{"compound": "Pd2CuSn4", "space_group": "R-3m", "method": "HSE06", "calculated band gap [eV]": 0.00}
{"compound": "SrCaNb2O6", "space_group": "I-42m", "system": "(1 0 0)-oriented surface, film 11.2 angstroms in thickness", "method": "HSE06", "calculated band gap [eV]": 0.00}
{"compound": "ZrTi4Mn", "space_group": "C2/m", "method": "HSE06", "calculated band gap [eV]": 0.00}
{"compound": "LaRhPdSbAs", "system": "(100) film, about 9 Å thick (on the ordered crystal's own axes), with Ni for the outermost Rh", "method": "HSE06", "calculated band gap [eV]": 0.00}